Simulation summary

r2SCAN+rVV10 predicts that Ti3AlC(111) on an InGa3N4(010) [wurtzite (11-20)] substrate has a shortest distance across of 1.99 Å and an interface dipole of 0.58 eV.
r2SCAN+rVV10 predicts that P4/mmm TiAl(101) on P21/c Mg3P2O8(011) has a shortest distance across of 1.96 Å and an interface dipole of -0.05 eV.
r2SCAN+rVV10 gives Fd-3m TiW(100) [bcc (100)] on P-4m2 HgCdTe2(001) [zincblende (100)] a shortest distance across of 2.85 Å and an interface dipole of -0.30 eV.
r2SCAN+rVV10 gives Ag2ZnSiS4(010) on a SrTa4O11(10-12) substrate a shortest distance across of 1.89 Å.
r2SCAN+rVV10 predicts that Pbcn Mo2C(101) on R-3m RbTmO2(0001) has a shortest distance across of 3.48 Å and an interface dipole of 3.00 eV.
r2SCAN+rVV10 gives P6/mmm YSi2(10-10) on Pnma CaSnO3(010) a shortest distance across of 1.67 Å and an interface dipole of 0.54 eV.
r2SCAN+rVV10 predicts that Au(110) on a MoO3(100) substrate has a shortest distance across of 2.27 Å and an interface dipole of -1.59 eV.
r2SCAN+rVV10 predicts that ScRh3(100) on a t-ZrO2(001) substrate has a shortest distance across of 2.01 Å and an interface dipole of 0.34 eV.
r2SCAN+rVV10 gives Rh(110) on a ZnAs2(100) substrate a shortest distance across of 2.41 Å and an interface dipole of 0.39 eV.
r2SCAN+rVV10 predicts that I-43m Pd16S7(110) on Fm-3m SnTe(110) has a shortest distance across of 2.57 Å and an interface dipole of 0.31 eV.
r2SCAN+rVV10 gives P42/mnm CrO2(110) on Fm-3m PbS(100) a shortest distance across of 2.30 Å and an interface dipole of 1.41 eV.
r2SCAN+rVV10 predicts that NiSb2(101) on a NaF(100) substrate has a shortest distance across of 3.10 Å and an interface dipole of 0.49 eV.